Calculated properties

formula & space group & system & functional & remark & result \\
\hline
trigonal AuCuIn₂Bi₄ intermetallic & P3m1, No. 156 & biaxially strained by +1% in the (0001) plane & DFT-PBEsol & - & density of states within about 0.2 eV of the Fermi level 0.506 states/eV per atom; energy relative to the unstrained cell 0.953 meV/atom; mean in-plane stress, positive in tension 0.603 GPa \\
hexagonal SrAu₂ intermetallic & P6/mmm, No. 191 & fixed BaAu₂ cell & LAK & - & density of states within about 0.2 eV of the Fermi level 0.294 states/eV per atom; mean Fermi velocity 8.572 10⁵ m/s \\
orthorhombic TaTiNb₅Pd intermetallic & Immm, No. 71 & ε = +2.4% along [100], all other strain components zero & DFT-PBEsol & - & density of states within about 0.2 eV of the Fermi level 1.317 states/eV per atom; energy relative to the unstrained cell 6.817 meV/atom; uniaxial stress, positive in tension 5.633 GPa \\
orthorhombic GaBSbAs & Pmm2, No. 25 & - & rSCAN & - & density of states within about 0.2 eV of the Fermi level 0.027 states/eV per atom \\
orthorhombic BaNiGa₂ intermetallic & Cmcm, No. 63 & sheared by +1.12% between the [001] and [010] axes & r2SCAN+SOC & - & density of states within about 0.2 eV of the Fermi level 0.564 states/eV per atom \\
tetragonal U₃Si₂Ge₂ & I4/mmm, No. 139 & - & DFT-HSE06 & - & density of states within about 0.2 eV of the Fermi level 0.707 states/eV per atom \\
hexagonal chromium germanide (Cr₃Ge) & P6₃/mmc, No. 194 & - & WC & - & density of states within about 0.2 eV of the Fermi level 0.946 states/eV per atom \\
tetragonal Mn₂In₃ intermetallic & P4/m, No. 83 & fixed Ti₂In₃ cell & DFT-r2SCAN & - & density of states within about 0.2 eV of the Fermi level 0.555 states/eV per atom; spin polarisation near the Fermi level -35.95 %; largest spin moment on one atom 4.125 μB \\
HfNi2Al5 & I4/mmm & - & r2SCAN+rVV10 & - & density of states within about 0.2 eV of the Fermi level 0.287 states/eV per atom \\
SbSiSe & P4/nmm & - & mBEEF & - & density of states within about 0.2 eV of the Fermi level 0.574 states/eV per atom \\
orthorhombic Ag₂CuAl₅ intermetallic & Cmmm, No. 65 & - & DFT-r2SCAN & - & density of states within about 0.2 eV of the Fermi level 0.320 states/eV per atom \\
cubic Cu₇Al intermetallic & Fm3̄m, No. 225 & - & SG4 & - & density of states within about 0.2 eV of the Fermi level 0.251 states/eV per atom \\
Hf₄Se₃Te₅ & - & 2D sheet & DFT-PBEsol & - & density of states within about 0.2 eV of the Fermi level 0.263 states/eV per atom \\
VSi4C5 & R3m & - & DFT-r2SCAN & - & density of states within about 0.2 eV of the Fermi level 0.136 states/eV per atom; spin polarisation near the Fermi level 71.12 %; largest spin moment on one atom 0.772 μB \\
orthorhombic yttrium platinum aluminum germanide (YPtAlGe) & Cmcm, No. 63 & under biaxial strain of -4.5% in the (001) plane, other dimensions fixed & DFT-PBEsol & - & density of states within about 0.2 eV of the Fermi level 0.421 states/eV per atom; energy relative to the unstrained cell 69.71 meV/atom; mean in-plane stress, positive in tension -14.54 GPa \\
monoclinic MgCuAgZn₆ intermetallic & Cm, No. 8 & biaxially strained by +0.75% in the (010) plane & DFT-HSE06 & - & density of states within about 0.2 eV of the Fermi level 0.218 states/eV per atom \\
orthorhombic PdTi martensite & - & under uniaxial strain of -1% in the [001] direction & r2SCAN+SOC & - & density of states within about 0.2 eV of the Fermi level 1.076 states/eV per atom; mean Fermi velocity 3.156 10⁵ m/s \\
TaW4Cr4 & I4/mmm & -1% biaxial strain in the (001) plane & DFT-HSE06 & - & density of states within about 0.2 eV of the Fermi level 0.370 states/eV per atom \\
Nb3Co2Mo2 & R-3m & - & DFT-HSE06 & - & density of states within about 0.2 eV of the Fermi level 0.654 states/eV per atom; spin polarisation near the Fermi level -8.76 %; largest spin moment on one atom 2.110 μB \\
cubic manganese iron rhodium germanide (MnFeRhGe) & F4̄3m, No. 216 & - & DFT (LDA) & - & density of states within about 0.2 eV of the Fermi level 0.653 states/eV per atom; mean Fermi velocity 1.749 10⁵ m/s; spin polarisation near the Fermi level 91.17 %; largest spin moment on one atom 2.845 μB; magnetocrystalline anisotropy (positive for an easy axis) 0.000 meV/atom; magnetocrystalline anisotropy per volume (positive for an easy axis) 0.000 MJ/m³ \\
hexagonal vanadium(IV) telluride & P6₃mc, No. 186 & - & rev-vdW-DF2 & doubtful: the average over energy may be far from the value at the Fermi level itself, and can even change the other way & density of states within about 0.2 eV of the Fermi level 0.665 states/eV per atom \\
orthorhombic WNb intermetallic & Cmmm, No. 65 & - & vdW-DF-cx & - & density of states within about 0.2 eV of the Fermi level 0.603 states/eV per atom; mean Fermi velocity 7.775 10⁵ m/s; energy relative to the Cmme structure -15.52 meV/atom \\
trigonal ZrVS₂Se₂ & P3̄m1, No. 164 & under 1 GPa & rev-vdW-DF2 & doubtful: the average over energy may be far from the value at the Fermi level itself, and can even change the other way & density of states within about 0.2 eV of the Fermi level 0.353 states/eV per atom; spin polarisation near the Fermi level 43.77 % \\
A15 V₃Ge & Pm3̄n, No. 223 & sheared by +1.8% between the [110] and [001] axes & HISS & - & density of states within about 0.2 eV of the Fermi level 0.755 states/eV per atom; energy relative to the unstrained cell 0.383 meV/atom; shear stress 0.724 GPa \\
monoclinic TiHfSe₂Te₂ & Cm, No. 8 & - & rVV10 & - & density of states within about 0.2 eV of the Fermi level 0.305 states/eV per atom; shear modulus (Hill average) 19.31 GPa; Young's modulus (Hill average) 48.28 GPa; Poisson's ratio (Hill average) 0.250 \\
tetragonal TaIr₃Al₂ intermetallic & P4/mmm, No. 123 & - & DFT-HSE06 & - & density of states within about 0.2 eV of the Fermi level 0.223 states/eV per atom; shear modulus (Hill average) 155.0 GPa; Young's modulus (Hill average) 391.9 GPa; elastic constant C11 517.7 GPa; elastic constant C12 146.2 GPa; elastic constant C13 173.8 GPa \\
trigonal dithallium selenide & P3̄m1, No. 164 & fixed In₂Se cell & LDA (VWN) & - & density of states within about 0.2 eV of the Fermi level 0.192 states/eV per atom \\
cubic IrSn₂ intermetallic & Fm3̄m, No. 225 & biaxially strained by +1.6% in the (001) plane & DFT (LDA) & - & density of states within about 0.2 eV of the Fermi level 0.468 states/eV per atom; mean Fermi velocity 7.072 10⁵ m/s \\
rhombohedral hafnium zirconium molybdenum selenide (HfZrMoSe₆) & R3, No. 146 & - & r2SCAN+D3(BJ) & - & density of states within about 0.2 eV of the Fermi level 0.342 states/eV per atom; spin polarisation near the Fermi level 92.36 %; largest spin moment on one atom 1.781 μB \\
tetragonal calcium nickel oxide (Ca₂Ni₂O₅) & P4/mmm, No. 123 & under biaxial strain of +3.6% in the (110) plane, other dimensions fixed & AM05 & - & density of states within about 0.2 eV of the Fermi level 0.715 states/eV per atom \\
Ru3Ge & P63/mmc & on the lattice of Fe3Ge & TASK & - & density of states within about 0.2 eV of the Fermi level 1.353 states/eV per atom \\
rhombohedral InBAs₂ & R3m, No. 160 & - & DFT (LDA) & - & density of states within about 0.2 eV of the Fermi level 0.069 states/eV per atom \\